Computed values

At the HISS level, Al on Ga's site near the interface of amorphous Al2O3 on β-Ga2O3(-201) (0.5 Å on the β-Ga₂O₃ side of interface 1) (remark: one site in one model; shallow levels aren't counted) shows a stable charge across the gap of β-Ga2O3 of 0.00 e.